Simulation summary

1. Ru(0001), with a full layer of H in fcc hollows, N atom (in C16H40N4Ta, which has no bond to the surface; bonded to C and Ta) of reacted Ta(NtBu)(NEt2)3 (turned into C16H40N4Ta (with H from the slab, with no bond to the surface)), coverage 0.63 per nm²: r2SCAN ΔSCF on r2SCAN+rVV10 geometries (remark: not checked against measurements; other products may be lower) initial-state part of the N 1s shift (relative to N bonded to C and Ta in gaseous Ta(NtBu)(NEt2)3, after adding the adsorbate-free surface's work function) 2.43 eV
2. hydroxylated hexagonal La2O3(0001) (10.0 OH/nm²), N atom (in C4H13HfN2O; bonded to 2 C and Hf; accepting an H bond from O; one of 2 alike) of the adsorbed product of the step O-Hf(NMe2)3* + H2O → O-Hf(NMe2)2(OH)* + HNMe2 (earlier: Hf(NMe2)4 binds at O-H and loses NMe2 as HNMe2), adsorbate coverage of 0.83 per nm²: r2SCAN ΔSCF on r2SCAN+rVV10 geometries (remark: not checked against measurements; one of several forms of this termination; the surface is metastable, as it has a lower form; the product may have lower forms) initial-state contribution to ΔCEBE(N 1s) w.r.t. N bonded to 2 C and Hf in an isolated Hf(NMe2)4 molecule -1.21 eV
3. (101) surface of α-cristobalite SiO2 with a single-silanol density of 4.9 nm⁻², N atom (in C4H12N2Sb; bonded to 2 C and Sb; one of 2 alike) of the adsorbed product of the step O-H* + Sb(NMe2)3 → O-Sb(NMe2)2* + HNMe2, adsorbate coverage of 0.61 per nm²: r2SCAN ΔSCF on r2SCAN+rVV10 geometries (remark: not checked against measurements; the product may have lower forms) initial-state part of the N 1s shift (relative to N bonded to 2 C and Sb in gaseous Sb(NMe2)3) 1.12 eV